We ran GGA-PBEsol on Ba3MnN3(0001) in P63/m, hexagonal (13.6 Å film) and found that its D(E) averaged from about 0.2 eV below to about 0.2 eV above EF is 0.498 states/eV per atom, its spin polarization ratio near the Fermi energy is 69.34 % and its largest on-site spin moment is 0.815 μB.